DFT results

Formula; Case; Functional; Remark; d(Rh–Si) to the closest Si atom [Å]; Rh–Si stretching force constant for the nearest Si atom [eV/Å²]; 2nd to 4th shortest Rh–Si interatomic distance [Å]; Bond-stretching force constant between rhodium and each of its 2nd to 4th closest silicon atoms [eV/Å²]
Si-I; Rh substitutional (RhSi), charge state q = 0, spin S = 1/2; GGA-PBEsol; rough, as its electronic state depends on the k-points; 2.30; 9.7; 2.31; 8.6